With r2SCAN+rVV10, we obtain for monolayer WSe2 on Sb(01-12) a unrelaxed work of separation of 0.342 J/m², a spacing of 3.48 Å, a work function of the contact of 4.18 eV and a change of vacuum level on adding the sheet of 0.0362 eV. With r2SCAN+rVV10 with HSE06 band edges, we obtain for Bi₁₂GeO₂₀(100) on ferroelectric orthorhombic HfO₂(100), coincidence cell 2 a valence offset (film less substrate) of 1.20 eV and a conduction offset (film less substrate) of -1.47 eV. With r2SCAN+rVV10 with HSE06 band edges, we obtain for WSe2 on ZrNI an electron barrier from the lower sheet into the upper of 0.702 eV. Calculations on an YPt₃(100)/BaSnO₃(100) Schottky contact with r2SCAN+rVV10 with HSE06 band edges (remark: this method failed a lab check: a barrier's change between two metals on one substrate) yield an electron barrier of -0.491 eV and a hole barrier of 3.08 eV.